First-principles data

Compound	Symmetry	Case	Theory	Remark	Result
Ti₄Si₃Ge	No. 47	-	GGA-PBE	doubtful: it includes the strain energy of another functional's geometry	energy of formation -0.50 eV per atom
Mg3Sb2As2P2	P-42m	2 + 2 superlattice	PET-OMAD-S (machine-learned potential)	-	volume 26.3 Å³ per atom
Mg₂Zn₂S₃Se	No. 8	2 + 2 superlattice	r²SCAN	-	hole mass (harmonic mean over directions) 0.532 m_e
HfFeNi	No. 74	1 + 1 superlattice	GGA-PBE	-	density 11.65 g/cm³; mean distance to the nearest neighbour 2.576 Å; lattice constant a 4.854 Å; lattice constant b 4.901 Å; lattice constant c 7.026 Å; mean distance from Ni to its 6 nearest neighbours 2.458 Å